{"compound": "SiC3N4", "space_group": "Pm, No. 6", "method": "r2SCAN meta-GGA", "mean distance from C to its 4 nearest neighbours [Å]": 1.540, "mean distance from Si to its 4 nearest neighbours [Å]": 1.728}
{"compound": "Sc8Si3C3", "space_group": "C2, No. 5", "method": "r2SCAN meta-GGA", "mean distance from C to its 4 nearest neighbours [Å]": 2.317, "mean distance from Si to its 4 nearest neighbours [Å]": 2.655}